Computed values

With r2SCAN+rVV10, we obtain for ZnCN$_{2}$ (I-42d, no. 122) a formation energy per atom of -0.2 eV/atom. With HSE06 hybrid DFT, we obtain for La2SiO5 (P21/c) a formation energy per atom of -3.5 eV/atom.